Crystal  Space group  System  Functional  Calculated widest gap near the Fermi level [eV]  Calculated gap between filled and empty levels [eV]
In4Al4PAs7  R3m  -  HSE06  1.307  1.307
Rb2AgAsS4  P-1  neutral Ag vacancy, 32-atom cell  HSE06  2.630  0.000